When W on Hf's site next to a vacancy of Hf in monoclinic HfO2 in P21/c is calculated with HSE06 hybrid DFT (remark: W_Hf–v_Hf can rearrange into a lower defect), the metastable trap level E<sub>t</sub> − E<sub>v</sub> (-/2-) is 1.46 eV and the metastable trap depth E<sub>c</sub> − E<sub>t</sub> (-/2-) is 4.22 eV.